Simulation summary

## moganite (O2Si) (C2/c)
HSE06 results
calculated band gap: 7.61 eV
experiment: O2Si (amorphous): band gap = 8.9 eV (approximate)